Computed values

Calculations on COS adsorbed on Cl-terminated Si(100)-(2×1) with one Cl per dimer atom (coverage 0.85 per nm², intact) with r2SCAN+rVV10 yield an adsorption-induced deformation energy of the surface of 0.00 eV, a ΔE_def of the adsorbate of 0.00 eV, an interaction energy between the deformed adsorbate and the deformed surface of -0.17 eV, a non-local van der Waals contribution to the adsorption energy of -0.12 eV, a ΔZPE of adsorption of 0.01 eV and a highest normal-mode wavenumber of the adsorbate in the harmonic approximation of 2109 1/cm.

Calculations on Mo(CO)6 adsorbed on α-quartz SiO2(0001) with 9.7 geminal silanols per nm² (coverage 0.70 per nm², intact) with r2SCAN+rVV10 yield an adsorption-induced deformation energy of the surface of 0.02 eV, a ΔE_def of the adsorbate of 0.00 eV, an interaction energy between the deformed adsorbate and the deformed surface of -0.62 eV and a non-local van der Waals contribution to the adsorption energy of -0.37 eV.

With r2SCAN+rVV10, we obtain for dicobalt hexacarbonyl tert-butylacetylene adsorbed on chlorinated monoclinic HfO2(-111), with 2.3 terminal Cl and 6.9 bridging Cl per nm² (coverage 0.76 per nm², intact) an adsorption-induced deformation energy of the surface of 0.00 eV, a ΔE_def of the adsorbate of 0.02 eV, an interaction energy between the deformed adsorbate and the deformed surface of -0.79 eV and a non-local van der Waals contribution to the adsorption energy of -0.64 eV.

With r2SCAN+rVV10, we obtain for SiH2(NMe2)2 adsorbed on fluorinated α-Al2O3(0001), with 15.3 bridging F per nm² (coverage 0.73 per nm², intact) an adsorption-induced deformation energy of the surface of 0.01 eV, a ΔE_def of the adsorbate of 0.04 eV, an interaction energy between the deformed adsorbate and the deformed surface of -0.45 eV and a non-local van der Waals contribution to the adsorption energy of -0.32 eV.

With r2SCAN+rVV10, we obtain for O2 adsorbed on Ge(100)-(2×1), with one H on each dimer atom (coverage 0.78 per nm², intact) (remark: at best metastable, as a reacted form is lower in r2SCAN+rVV10; a bond of the surface opens) an adsorption-induced deformation energy of the surface of 2.17 eV, a ΔE_def of the adsorbate of 1.60 eV, an interaction energy between the deformed adsorbate and the deformed surface of -4.86 eV, a non-local van der Waals contribution to the adsorption energy of -0.13 eV, a ΔZPE of adsorption of 0.06 eV and a highest normal-mode wavenumber of the adsorbate in the harmonic approximation of 844 1/cm.

Calculations on BuNH2 adsorbed on hydroxylated monoclinic ZrO2(-111), with 4.5 bridging OH per nm² (coverage 0.75 per nm², intact) with r2SCAN+rVV10 (remark: a bond of the surface opens) yield an adsorption-induced deformation energy of the surface of 0.38 eV, a ΔE_def of the adsorbate of 0.09 eV, an interaction energy between the deformed adsorbate and the deformed surface of -2.03 eV and a non-local van der Waals contribution to the adsorption energy of -0.40 eV.

With r2SCAN+rVV10, we obtain for HfCl4 adsorbed on β-Si3N4(0001) bearing 6.0 Si–H bonds and 6.0 NH groups per nm² (coverage 0.67 per nm², intact) an adsorption-induced deformation energy of the surface of 0.06 eV, a ΔE_def of the adsorbate of 0.19 eV, an interaction energy between the deformed adsorbate and the deformed surface of -0.91 eV, a non-local van der Waals contribution to the adsorption energy of -0.39 eV, a ΔZPE of adsorption of 0.02 eV and a highest normal-mode wavenumber of the adsorbate in the harmonic approximation of 388 1/cm.

Calculations on H2 adsorbed on chlorinated rutile TiO2(110) with 2.6 terminal and 2.6 bridging Cl per nm² (coverage 0.87 per nm², intact) with r2SCAN+rVV10 yield an adsorption-induced deformation energy of the surface of 0.02 eV, a ΔE_def of the adsorbate of 0.00 eV, an interaction energy between the deformed adsorbate and the deformed surface of -0.23 eV, a non-local van der Waals contribution to the adsorption energy of -0.08 eV, a ΔZPE of adsorption of 0.10 eV and a highest normal-mode wavenumber of the adsorbate in the harmonic approximation of 4266 1/cm.